Simulation summary

| compound | space group | theory | theoretical band gap E_g [eV] |
|---|---|---|---|
| Ta2NbWAg2 | Cmmm | LDA+SOC | 0.00 |